DFT results

| compound | system | functional | remark | result |
|---|---|---|---|---|
| amorphous HfO2 with a starting OH coverage of 6.7 nm⁻² and an adsorbed HCl loading of 3.3 nm⁻² | reaction HCl(g) → HCl(surface, split or whole), lateral cell area of 1.20 nm² | r²SCAN+rVV10 | not checked against measurements; a rebuilt layer, which a real surface needn't reach; one patch of a glass that a learned potential made | average reaction energy from zero to this coverage -1.49 eV; average ΔE of reaction over the coverage range from 1.7 per nm² to the present coverage -1.40 eV |
| H adsorbed on clean Si(111)-2×2 (adatom and rest-atom structure), 10.4 atoms/nm² | reaction H(g) → H(surface), lateral cell area of 1.53 nm² | r²SCAN+rVV10 | this method missed its lab check on metals; a rebuilt layer, which a real surface needn't reach | average reaction energy from zero to this coverage -3.13 eV |
| clean Al(110) surface after uptake of 13.3 F atoms/nm² | reaction 1/2 F2(g) → F(surface), lateral cell area of 0.90 nm² | RPBE//r²SCAN+rVV10 | r2SCAN+rVV10 missed its lab check; a rebuilt layer, which a real surface needn't reach | average reaction energy from zero to this coverage -4.25 eV; average ΔE of reaction over the coverage range from 8.9 per nm² to the present coverage -4.24 eV |
| clean Cu(100) surface after uptake of 15.8 H atoms/nm² | reaction 1/2 H2(g) → H(surface), lateral cell area of 1.01 nm² | rev-vdW-DF2//r²SCAN+rVV10 | r2SCAN+rVV10 missed its lab check; a rebuilt layer, which a real surface needn't reach | average reaction energy from zero to this coverage -0.05 eV; average ΔE of reaction over the coverage range from 11.8 per nm² to the present coverage 0.16 eV |
| rearranged form of amorphous Si3N4 with NH2 and NH, after adsorbing 6.9 HF per nm² | reaction HF(g) → HF(surface, split or whole), 1.16 nm² cell | rev-vdW-DF2//r²SCAN+rVV10 | not checked against measurements; a rebuilt layer, which a real surface needn't reach; its edge-sharing tetrahedra may be unusually reactive; one patch of a glass that a learned potential made | average reaction energy from zero to this coverage -1.69 eV; average ΔE of reaction over the coverage range from 5.2 per nm² to the present coverage -1.21 eV |